Ag (space group Fm-3m, cubic), S<sub>Ag</sub> by PBEsol + defect scattering theory -> Δρ<sub>0</sub>/c in the dilute limit 9.71 μΩ cm per at.%